Simulation summary

| Compound | Symmetry | Case | Theory | Remark | Energy of H2's fragments side by side in r2SCAN [eV] |
|---|---|---|---|---|---|
| MnCo2Al4 | R-3m | (0001) surface | DFT (r2SCAN) | on (0001), next to Al and Co | -0.89 |
| Li₄MgO₃ | P2/c | (212̄) surface plane | DFT (r2SCAN) | on (21−2), next to Li, Mg and O | -0.26 |
| Pd₄PtCu₄Zn | R3m | (112̄0) surface plane | DFT (r2SCAN) | on (11−20), next to Cu and Pd | -0.86 |
| ThCoGe₂ | Immm | (105) surface plane | DFT (r2SCAN) | on (105), next to Co and Th | -0.60 |
| Y₃AlBr₃ | Pm3̄m | (100) surface plane | DFT (r2SCAN) | on the Y2AlBr side of (100), nearest to Al | -0.92 |
| URu₂Si₂ | I4/mmm | (001) surface plane | DFT (r2SCAN) | on (001), next to Si and U | -1.09 |
| ScTaGe₄ | Amm2 | (100) surface plane | DFT (r2SCAN) | on (100), next to Ge and Ta | -0.24 |
| TiV₄MoO₉ | P321 | (011̄2) surface plane | DFT (r2SCAN) | on the second side of (01−12), next to Mo and O | -0.55 |
| Ca₄WO₇ | P2₁ | (001) surface plane | DFT (r2SCAN) | on (001), next to Ca and O | -0.74 |
| ordered In₀.₁₂₅Ga₀.₈₇₅Sb | F4̄3m | (110) surface plane | DFT (r2SCAN) | on the GaSb side of (110), next to Ga and Sb | 0.51 |
| OsTaO₆ | Fm3̄m | (100) surface plane | DFT (r2SCAN) | on (100), next to O | -1.80 |
| HfGaGe | Cmcm | (131) surface plane | DFT (r2SCAN) | on (131), next to Ga, Ge and Hf | -0.43 |
| Rh6Pd2Zn6Te | P-4m2 | (001) surface | DFT (r2SCAN) | on (001), next to Pd and Rh | -1.04 |
| NiPb | P4/nmm | (001) surface plane | DFT (r2SCAN) | on the first side of (001), next to Ni and Pb | 0.64 |
| RbCr₃O₅ | P2₁/m | (001) surface plane | DFT (r2SCAN) | on (001), next to Cr | 1.33 |
| LiRh₅In₆ | Pmmn | (001) surface plane | DFT (r2SCAN) | on (001), next to Rh | -0.84 |
| LiMgNiZn3 | C2 | (001) surface | DFT (r2SCAN) | on (001), next to Li, Ni and Zn | -0.50 |
| CaPdAs | I4₁md | (112) surface plane | DFT (r2SCAN) | on the Pd side of (112), next to Ca and Pd | -0.38 |
| LiNiSn | P6₃/mmc | (112̄0) surface plane | DFT (r2SCAN) | on (11−20), next to Li and Ni | -0.27 |
| BeS | Cc | (010) surface plane | DFT (r2SCAN) | on (010), next to Be and S | -0.14 |
| ordered CoSb₁.₅As₁.₅ | R3̄ | (101̄1) surface plane | DFT (r2SCAN) | on (10−11), next to Co and Sb | -0.14 |
| GaZr₂AsTeS | P4̄m2 | (001) surface plane | DFT (r2SCAN) | on (001), nearest to Zr | 1.76 |